When MgCN2 [R-3m] (+3% uniaxial strain along [0001], other dimensions held) is calculated with GGA-PBEsol, the calculated minimum direct band gap is 4.459 eV. When 2H-tungsten diselenide (uniaxially strained by -3% along [11-20]) is calculated with PET-OMAD-S+D3(BJ) (machine-learned potential), the total energy per atom referenced to zero strain is 11.25 meV atom⁻¹ and the tension-positive uniaxial stress is -6.470 GPa. When Ge4S2SeTe [I-4m2] (at 1.5 GPa) is calculated with r2SCAN meta-GGA, the volume is 22 Å3/atom. When PbBiF5 [C2/c] is calculated with HSE06 hybrid DFT, the calculated minimum direct band gap is 4.705 eV. We ran DFT-LDA on FrRuF6 [R-3] and found that its calculated bandgap energy is 1.0 eV. We ran DFT-LDA on YHTeSe [Pm] and found that its hole conductivity effective mass (directional harmonic mean) is 0.308 m_e and its highest zone-center phonon frequency of the computed cell is 2312 cm-1. We ran SCAN+rVV10 on CuAl3 [Pm-3m] (in the unit cell of TiAl3) and found that its density of states within about 0.2 eV of the Fermi energy is 0.363 states/eV per atom and its average v_F is 12.29 10⁵ m/s. When AgZn2AlS4 [I-42m] is calculated with MGGAC, the CBM effective mass is 0.25 m_e. We ran GGA-PBEsol on TiTaPtAl3 [Amm2] (remark: without LO-TO splitting) and found that its highest optical phonon frequency at Γ is 360 cm-1. When Zr2N2Se [P63/mmc] is calculated with HISS (remark: without LO-TO splitting), the highest optical phonon frequency at Γ is 698 cm-1. When Cu4S3O [I-42m] (at 7.5 GPa) is calculated with GGA-PBEsol, the density of states within about 0.2 eV of the Fermi energy is 0.416 states/eV per atom. When ordered In0.5Ga0.5Se0.75Te0.25 [R3m] is calculated with HSE06+D3(BJ), the formation energy from the elements is -0.5 eV per atom. We ran GGA-PBEsol on In2B3As2Sb3 [Imm2] and found that its density of states within about 0.2 eV of the Fermi energy is 0.204 states/eV per atom. When PbCO2Cl [C2/m] is calculated with r2SCAN meta-GGA, the lowest zone-centre optic mode frequency (negative when imaginary) is 34.04 cm-1, the mean high-frequency relative permittivity is 4.229 and the static refractive index n(0) averaged over directions is 2.057. When SrMgRh2Ge2 [P-3m1] (in the unit cell of CaMgRh2Ge2) is calculated with HSE06 hybrid DFT, the density of states within about 0.2 eV of the Fermi energy is 0.466 states/eV per atom. When InBiO4 [P2/c] is calculated with SOGGA11 (remark: without LO-TO splitting), the highest optical phonon frequency at Γ is 633 cm-1.